Computed values

Within r²SCAN, Hf₃CoIrCuAl₃ (space group P6̄) (remark: metallic, and in good metals electrons carry most of the heat) is found to have a Pugh's ductility index (B/G) of 1.84, a longitudinal sound velocity of 5.07 km s⁻¹, a S-wave velocity V_S of 2.84 km s⁻¹, a mean sound speed of 3.17 km s⁻¹, a θ_D of 373 K and a lower limit of lattice thermal conductivity of 0.94 W/(m K).
titanium(II) oxide (space group P1) was studied in r2SCAN+U, where its Pugh's ductility index (B/G) equals 1.54, its longitudinal sound velocity equals 7.57 km s⁻¹, its S-wave velocity V_S equals 4.46 km s⁻¹, its mean sound speed equals 4.95 km s⁻¹, its θ_D equals 661 K and its lower limit of lattice thermal conductivity equals 1.9 W/(m K). Experiment gives TiO (phase not stated) a Debye temperature of 410 K.
intermetallic ZrRh₂ (space group Pnma) was studied in r²SCAN (remark: metallic, and in good metals electrons carry most of the heat), where its Pugh's ductility index (B/G) equals 3.52, its longitudinal sound velocity equals 5.23 km s⁻¹, its S-wave velocity V_S equals 2.37 km s⁻¹, its mean sound speed equals 2.68 km s⁻¹, its θ_D equals 316 K and its lower limit of lattice thermal conductivity equals 0.87 W/(m K).
Within r²SCAN, intermetallic Sr₈AgIn₂ (space group C2/m) (remark: metallic, and in good metals electrons carry most of the heat) is found to have a Pugh's ductility index (B/G) of 1.70, a longitudinal sound velocity of 2.94 km s⁻¹, a S-wave velocity V_S of 1.69 km s⁻¹, a mean sound speed of 1.88 km s⁻¹, a θ_D of 163 K and a lower limit of lattice thermal conductivity of 0.30 W/(m K).
Within r2SCAN+rVV10, AgBi₆S₉ (silver bismuth sulfide) (space group C2/m) (remark: metallic, and in good metals electrons carry most of the heat) is found to have a Pugh's ductility index (B/G) of 2.77, a longitudinal sound velocity of 3.31 km s⁻¹, a S-wave velocity V_S of 1.63 km s⁻¹, a mean sound speed of 1.83 km s⁻¹, a θ_D of 187 K and a lower limit of lattice thermal conductivity of 0.43 W/(m K).
monoclinic praseodymium aluminium borate was studied in r²SCAN, where its Pugh's ductility index (B/G) equals 2.26, its longitudinal sound velocity equals 8.73 km s⁻¹, its S-wave velocity V_S equals 4.61 km s⁻¹, its mean sound speed equals 5.15 km s⁻¹, its θ_D equals 730 K and its lower limit of lattice thermal conductivity equals 2.3 W/(m K).
Within r²SCAN, intermetallic Sr₂Zn₃InSn₄ (space group P4̄m2) (remark: metallic, and in good metals electrons carry most of the heat) is found to have a Pugh's ductility index (B/G) of 3.44, a longitudinal sound velocity of 3.35 km s⁻¹, a S-wave velocity V_S of 1.53 km s⁻¹, a mean sound speed of 1.73 km s⁻¹, a θ_D of 174 K and a lower limit of lattice thermal conductivity of 0.41 W/(m K).
La6MgIn5 (space group Cmmm) was studied in r²SCAN (remark: metallic, and in good metals electrons carry most of the heat), where its Pugh's ductility index (B/G) equals 2.04, its longitudinal sound velocity equals 3.55 km s⁻¹, its S-wave velocity V_S equals 1.93 km s⁻¹, its mean sound speed equals 2.15 km s⁻¹, its θ_D equals 204 K and its lower limit of lattice thermal conductivity equals 0.42 W/(m K).
CsAcF₄ (cesium actinium fluoride) (space group P4/mmm) was studied in r²SCAN, where its Pugh's ductility index (B/G) equals 2.17, its longitudinal sound velocity equals 3.79 km s⁻¹, its S-wave velocity V_S equals 2.02 km s⁻¹, its mean sound speed equals 2.26 km s⁻¹, its θ_D equals 244 K and its lower limit of lattice thermal conductivity equals 0.57 W/(m K).
Co4Ir (space group I4/m) was studied in r²SCAN (remark: metallic, and in good metals electrons carry most of the heat), where its Pugh's ductility index (B/G) equals 2.14, its longitudinal sound velocity equals 5.42 km s⁻¹, its S-wave velocity V_S equals 2.91 km s⁻¹, its mean sound speed equals 3.25 km s⁻¹, its θ_D equals 425 K and its lower limit of lattice thermal conductivity equals 1.2 W/(m K).
Within r²SCAN, Mg2InNbN4 (space group Pmn21) is found to have a Pugh's ductility index (B/G) of 2.31, a longitudinal sound velocity of 6.72 km s⁻¹, a S-wave velocity V_S of 3.52 km s⁻¹, a mean sound speed of 3.94 km s⁻¹, a θ_D of 490 K and a lower limit of lattice thermal conductivity of 1.3 W/(m K).
Within r2SCAN+U, fresnoite-type Cs₂V₃O₈ is found to have a Pugh's ductility index (B/G) of 2.00, a longitudinal sound velocity of 4.38 km s⁻¹, a S-wave velocity V_S of 2.40 km s⁻¹, a mean sound speed of 2.67 km s⁻¹, a θ_D of 300 K and a lower limit of lattice thermal conductivity of 0.73 W/(m K).
V12RuSi3 (space group Pmmm) was studied in r²SCAN (remark: metallic, and in good metals electrons carry most of the heat), where its Pugh's ductility index (B/G) equals 2.18, its longitudinal sound velocity equals 7.35 km s⁻¹, its S-wave velocity V_S equals 3.92 km s⁻¹, its mean sound speed equals 4.38 km s⁻¹, its θ_D equals 556 K and its lower limit of lattice thermal conductivity equals 1.5 W/(m K).
Within r2SCAN+rVV10, CoCrS₂ (cobalt chromium sulfide) (space group P4̄m2) (remark: metallic, and in good metals electrons carry most of the heat) is found to have a Pugh's ductility index (B/G) of 1.52, a longitudinal sound velocity of 4.05 km s⁻¹, a S-wave velocity V_S of 2.40 km s⁻¹, a mean sound speed of 2.65 km s⁻¹, a θ_D of 302 K and a lower limit of lattice thermal conductivity of 0.72 W/(m K).
Within r2SCAN+rVV10, In₄GeSe₄ (space group Pa3̄) is found to have a Pugh's ductility index (B/G) of 1.99, a longitudinal sound velocity of 3.13 km s⁻¹, a S-wave velocity V_S of 1.72 km s⁻¹, a mean sound speed of 1.91 km s⁻¹, a θ_D of 189 K and a lower limit of lattice thermal conductivity of 0.40 W/(m K).
Within r²SCAN, Ti₂Mn₂Ir₂GaAl (space group C222) is found to have a Pugh's ductility index (B/G) of 2.79, a longitudinal sound velocity of 5.01 km s⁻¹, a S-wave velocity V_S of 2.46 km s⁻¹, a mean sound speed of 2.77 km s⁻¹, a θ_D of 339 K and a lower limit of lattice thermal conductivity of 0.93 W/(m K).
molybdenum(III) chloride (space group P3̄1c) was studied in r2SCAN+U+rVV10, where its Pugh's ductility index (B/G) equals 1.69, its longitudinal sound velocity equals 3.14 km s⁻¹, its S-wave velocity V_S equals 1.81 km s⁻¹, its mean sound speed equals 2.01 km s⁻¹, its θ_D equals 207 K and its lower limit of lattice thermal conductivity equals 0.45 W/(m K).
intermetallic Sc₂CoIn₈ (space group P4/mmm) was studied in r²SCAN (remark: metallic, and in good metals electrons carry most of the heat), where its Pugh's ductility index (B/G) equals 2.19, its longitudinal sound velocity equals 3.99 km s⁻¹, its S-wave velocity V_S equals 2.12 km s⁻¹, its mean sound speed equals 2.37 km s⁻¹, its θ_D equals 254 K and its lower limit of lattice thermal conductivity equals 0.59 W/(m K).
Within r²SCAN, ordered Sr₀.₁₂₅Ca₀.₈₇₅ (space group Fm3̄m) (remark: metallic, and in good metals electrons carry most of the heat) is found to have a Pugh's ductility index (B/G) of 2.13, a longitudinal sound velocity of 4.00 km s⁻¹, a S-wave velocity V_S of 2.15 km s⁻¹, a mean sound speed of 2.40 km s⁻¹, a θ_D of 201 K and a lower limit of lattice thermal conductivity of 0.37 W/(m K).
CrNiP (chromium nickel phosphide) (space group Pnma) was studied in r²SCAN (remark: metallic, and in good metals electrons carry most of the heat), where its Pugh's ductility index (B/G) equals 1.76, its longitudinal sound velocity equals 6.76 km s⁻¹, its S-wave velocity V_S equals 3.85 km s⁻¹, its mean sound speed equals 4.28 km s⁻¹, its θ_D equals 559 K and its lower limit of lattice thermal conductivity equals 1.5 W/(m K).
Within r²SCAN, La₃Rh₇P₂ (lanthanum rhodium phosphide) (space group Cmmm) (remark: metallic, and in good metals electrons carry most of the heat) is found to have a Pugh's ductility index (B/G) of 2.84, a longitudinal sound velocity of 4.83 km s⁻¹, a S-wave velocity V_S of 2.37 km s⁻¹, a mean sound speed of 2.66 km s⁻¹, a θ_D of 302 K and a lower limit of lattice thermal conductivity of 0.77 W/(m K).
Within r²SCAN, intermetallic Ba₂MgAu₄Zn₃ (space group P4̄m2) (remark: metallic, and in good metals electrons carry most of the heat) is found to have a Pugh's ductility index (B/G) of 4.85, a longitudinal sound velocity of 2.88 km s⁻¹, a S-wave velocity V_S of 1.16 km s⁻¹, a mean sound speed of 1.31 km s⁻¹, a θ_D of 137 K and a lower limit of lattice thermal conductivity of 0.36 W/(m K).
Sc2HfSi2 (space group P4/mbm) was studied in r²SCAN (remark: metallic, and in good metals electrons carry most of the heat), where its Pugh's ductility index (B/G) equals 1.50, its longitudinal sound velocity equals 5.97 km s⁻¹, its S-wave velocity V_S equals 3.55 km s⁻¹, its mean sound speed equals 3.93 km s⁻¹, its θ_D equals 439 K and its lower limit of lattice thermal conductivity equals 1.0 W/(m K).
SrPtGeO₆ (space group P3̄1c) was studied in r²SCAN, where its Pugh's ductility index (B/G) equals 2.31, its longitudinal sound velocity equals 5.32 km s⁻¹, its S-wave velocity V_S equals 2.79 km s⁻¹, its mean sound speed equals 3.12 km s⁻¹, its θ_D equals 390 K and its lower limit of lattice thermal conductivity equals 1.1 W/(m K).